First-principles data

rhodium ruthenium fluoride RhRuF<sub>6</sub> in P312, trigonal | r2SCAN shifted to the HSE06 gap | computed energy difference ΔE (absorption onset minus band gap) 0.04 eV | direct absorption onset at α = 10 μm⁻¹ 2.62 eV | optical absorption coefficient for vertical transitions at a wavelength of 589 nm 0.00 per μm | ideal solar conversion efficiency of a 0.5 micron thick PV cell without phonon-assisted absorption 11.4 %
C<sub>13</sub>H<sub>17</sub>NO<sub>2</sub>S in P-1, triclinic | r2SCAN+rVV10 | effective mass of holes in a direction inclined at 23° to [111] 9.5 m0 | effective mass of holes in a direction inclined at 11° to [1−11] 42 m0
Ir-Zn compound Ir<sub>8</sub>Zn in I4/mmm, tetragonal | r2SCAN | modulus of elasticity in shear 173 GPa | Young modulus 441 GPa | Poisson's ratio 0.28 | density ρ 20.8 g cm⁻³ | bulk modulus of elasticity 329 GPa | universal elastic anisotropy index 0.10
RbBa<sub>2</sub>P<sub>5</sub>O<sub>15</sub> in Pc, monoclinic | r2SCAN | electron occupation of the 4p subshell per rubidium atom 6.0 | Rb 4p-band center vs. VBM (occupied states) -7.86 eV | electron occupation of the 5p subshell per barium atom 5.9 | Ba 5p-band center vs. VBM (occupied states) -9.76 eV | electron occupation of the 3p subshell per phosphorus atom 1.2 | P 3p-band center vs. VBM (occupied states) -5.46 eV